Ta₄Co₇Ni (C2/m, No. 12)
functional: EAM (force field)
G_H: 70.79 GPa
VRH Young's modulus: 188.9 GPa
Poisson's ratio (Hill): 0.334
isotropic aggregate V_P: 4.721 km/s
S-wave velocity of the polycrystalline material: 2.357 km/s
Debye temperature from elastic wave velocities: 335.0 K